amorphous Si₃N₄ with 4.3×10¹⁴ cm⁻² NH₂ and 4.3×10¹⁴ cm⁻² NH, reaction N-H* + Hf(OiPr)4 → N-Hf(OiPr)3* + iPrOH (Hf(OiPr)4 = tetraisopropoxohafnium) at a full inhibitor layer of acetic acid (bound by AcOH + NH2* → C2H3O2* + NH3; 4.3 per nm²), less one molecule per cell,, 10 Pa gas pressure, 1.16 nm² cell by transition-state theory on HSE06-D3(BJ)//r2SCAN+rVV10 (remark: not checked against measurements; crowded by its periodic images; its edge-sharing tetrahedra may be unusually reactive; one patch of a glass that a learned potential made; the slab has a lower form; with estimated vibrations) → activation energy for reaction out of the adsorbed state from the Arrhenius equation at 250 °C 1.21 eV, decadic logarithm of the rate coefficient in s⁻¹ for reaction out of the adsorbed state at 250 °C 1.4
a-SiO₂ with a surface OH coverage of 4.1 per nm², reaction O-H* + TiBr4 → O-TiBr3* + HBr, 10 Pa gas pressure, 1.45 nm² cell by transition-state theory on ωB97M-V//r2SCAN+rVV10 (remark: r2SCAN+rVV10 missed its lab check on sticking probabilities; a higher saddle may lie on the way; a lower path may exist; one patch of a glass that a learned potential made; the adsorbed and transition states count from slightly different forms of the surface; the slab has a lower form) → activation energy for reaction out of the adsorbed state from the Arrhenius equation at 250 °C 0.49 eV, decadic logarithm of the rate coefficient in s⁻¹ for reaction out of the adsorbed state at 250 °C 7.8
bare W(110), reaction Hf(NMe2)4 → C8H23HfN4* + H* (by C-H scission; Hf(NMe2)4 = tetrakis(dimethylamido)hafnium) at a full inhibitor layer of trimethylamine (bound by NMe3 → C3H8N* + ½ H2; 3.4 per nm²), 1.48 nm² cell, gas at 10 Pa by transition-state theory on optB88-vdW//r2SCAN+rVV10 (remark: not checked against measurements; an unconfirmed saddle; the inhibitors move aside, over an unknown barrier; with estimated vibrations) → activation energy for reaction out of the adsorbed state from the Arrhenius equation at 250 °C 0.93 eV, decadic logarithm of the rate coefficient in s⁻¹ for reaction out of the adsorbed state at 250 °C -0.4, log10 of the back-reaction rate constant in s⁻¹ at 250 °C 11.5, log10 of the reaction probability at 250 °C -12.3
bare Cu(111), reaction Ru(EtCp)2 → C14H17Ru* + H* (by C-H scission; Ru(EtCp)2 = bis(ethylcyclopentadienyl)ruthenium) at a full inhibitor layer of pyrrole (bound by pyrrole → C4H4N* + ½ H2; 4.0 per nm²), 1.48 nm² cell, gas at 10 Pa by transition-state theory on optB88-vdW//r2SCAN+rVV10 (remark: not checked against measurements; with estimated vibrations) → activation energy for reaction out of the adsorbed state from the Arrhenius equation at 250 °C 1.73 eV, decadic logarithm of the rate coefficient in s⁻¹ for reaction out of the adsorbed state at 250 °C -2.8, log10 of the reaction probability at 250 °C -10.1
TiN(111) with a full monolayer of O at the next-layer N lattice sites and 1/3 ML H bonded to O, reaction [C5H13O2Si]* + Ru(tmm)(CO)3 → [C5H13O2Si]Ru(tmm)(CO)2* + CO (Ru(tmm)(CO)3 = tricarbonyl(trimethylenemethane)ruthenium) at a full inhibitor layer of trimethoxy(propyl)silane (bound by Si(nPr)(OMe)3 + H* → SiC5H13O2* + CH4O; 1.8 per nm²), 10 Pa gas pressure, 1.62 nm² cell by transition-state theory on optB88-vdW//r2SCAN+rVV10 (remark: not checked against measurements; with estimated vibrations) → activation energy for reaction out of the adsorbed state from the Arrhenius equation at 250 °C 1.96 eV, decadic logarithm of the rate coefficient in s⁻¹ for reaction out of the adsorbed state at 250 °C -5.6, log10 of the back-reaction rate constant in s⁻¹ at 250 °C 9.1, Arrhenius-form activation energy for release of the gaseous product from the surface at 250 °C 0.21 eV, log10 of the desorption rate constant of the gaseous product in s⁻¹ at 250 °C 11.7, log10 of the reaction probability at 250 °C -16.7
pristine Ru(0001), reaction HfCpCl3 → C5H4Cl3Hf* + H* (by C-H scission; HfCpCl3 = trichloro(cyclopentadienyl)hafnium) at a full inhibitor layer of butanethiol (bound by BuSH → C4H9S* + ½ H2; 5.7 per nm²), less one molecule per cell,, 10 Pa gas pressure, 1.57 nm² cell by transition-state theory on optB88-vdW//r2SCAN+rVV10 (remark: not checked against measurements; an unconfirmed saddle; with estimated vibrations) → activation energy for reaction out of the adsorbed state from the Arrhenius equation at 250 °C 1.22 eV, decadic logarithm of the rate coefficient in s⁻¹ for reaction out of the adsorbed state at 250 °C 0.2, log10 of the back-reaction rate constant in s⁻¹ at 250 °C 9.6, log10 of the reaction probability at 250 °C -11.6
a-Al₂O₃ with a surface OH coverage of 7.2 per nm², reaction O-H* + MoF6 → O-MoF5* + HF at a full inhibitor layer of (dimethylamino)trimethylsilane (bound by SiMe3(NMe2) + H* → SiC3H9* + C2H7N; 2.7 per nm²), less one molecule per cell,, 10 Pa gas pressure, 1.11 nm² cell by transition-state theory on HSE06-D3(BJ)//r2SCAN+rVV10 (remark: not checked against measurements; one patch of a glass that a learned potential made; the slab has a lower form; with estimated vibrations) → activation energy for reaction out of the adsorbed state from the Arrhenius equation at 400 °C 0.72 eV, decadic logarithm of the rate coefficient in s⁻¹ for reaction out of the adsorbed state at 400 °C 7.9, log10 of the back-reaction rate constant in s⁻¹ at 400 °C 2.7, log10 of the reaction probability at 400 °C -3.3
a-HfO₂ with a surface OH coverage of 6.7 per nm², reaction O-H* + Hf(NMe2)4 → O-Hf(NMe2)3* + HNMe2 (Hf(NMe2)4 = tetrakis(dimethylamido)hafnium) at a full inhibitor layer of 3-hexyne (bound by hexyne + H* → C6H11*; 2.5 per nm²), less one molecule per cell,, 10 Pa gas pressure, 1.19 nm² cell by transition-state theory on HSE06-D3(BJ)//r2SCAN+rVV10 (remark: not checked against measurements; one patch of a glass that a learned potential made; with estimated vibrations) → activation energy for reaction out of the adsorbed state from the Arrhenius equation at 250 °C 0.28 eV, decadic logarithm of the rate coefficient in s⁻¹ for reaction out of the adsorbed state at 250 °C 5.4, log10 of the back-reaction rate constant in s⁻¹ at 250 °C 5.4, log10 of the reaction probability at 250 °C -3.6